Computed values

| compound | space group | case | method | remark | result |
|---|---|---|---|---|---|
| RhAl3S6 | R-3 | +1.6% uniaxial strain along [0001], other dimensions held | LDA | - | energy relative to the unstrained structure 1.667 meV per atom; tension-positive uniaxial stress 1.964 GPa |
| Nb₂Ta₅ | R-3m | - | LDA | - | electronic DOS in a window of about ±0.2 eV centered on the Fermi energy 1.341 states/eV per atom |
| BrCl₂Ti | P1 | - | BEEF-vdW | - | magnetization M 0.2 Bohr magnetons per atom |
| CN₅Zr₆ | R32 | - | PBEsol | - | ΔHf -1.3 eV/atom |
| TlSe-type In₀.₅Ga₀.₅Se | - | - | PBEsol | doubtful | min. optical phonon freq. at Γ (imag. as negative) -37.57 cm^-1 |
| AsClSe | P2₁/m | - | LDA | - | V/N 23 Å³/atom |
| Li3Zn | P63/mmc | - | r²SCAN | - | intrinsic resistivity at 300 K 17 uOhm cm |
| AgInSeTe | Cc | - | mTASK | - | hole effective mass (harmonic mean over directions) 0.264 m₀ |
| ordered Mg₀.₇₅Cd₀.₂₅Se | P-4m2 | - | PBEsol | - | min. optical phonon freq. at Γ (imag. as negative) 44.35 cm^-1 |
| PbZn3Se2Te2 | Cm | - | HISS | - | electron effective mass m* 0.22 m₀ |
| hexagonal Fe₃Sn | - | -2.4% (0001) biaxial strain | MACE-MPA-0 (machine-learned potential) | without LO-TO splitting | highest Γ-point phonon frequency 211 cm^-1 |
| Cl₂F₄KPdRb₂ | I4/m | - | r²SCAN | - | V/N 22 Å³/atom |
| AuLa₅S₈ | I-4 | - | PBEsol | - | hole effective mass (harmonic mean over directions) 0.962 m₀ |
| BaGa₃Zn | I-4m2 | - | r²SCAN | - | electronic DOS in a window of about ±0.2 eV centered on the Fermi energy 0.332 states/eV per atom; Drude plasma energy ħω_p averaged over directions 4.965 eV; ħω_p,ab 5.245 eV; bare c-axis plasma frequency ωp,c 4.352 eV; direction-averaged ρλ 16.18 10⁻¹⁶ Ω m²; (ρλ)_ab 14.52 10⁻¹⁶ Ω m² |
| nickel disilicide (NiSi₂) | Fm-3m | [110] axis strained uniaxially by +3% | HSE06 | - | electronic DOS in a window of about ±0.2 eV centered on the Fermi energy 0.234 states/eV per atom; mean carrier speed at the Fermi energy 7.436 10⁵ m/s; energy relative to the unstrained structure 2.713 meV per atom; tension-positive uniaxial stress 2.747 GPa |
| CoRh₃Si₈ | Pm-3m | - | MS-B86bl | - | electronic DOS in a window of about ±0.4 eV centered on the Fermi energy 0.310 states/eV per atom |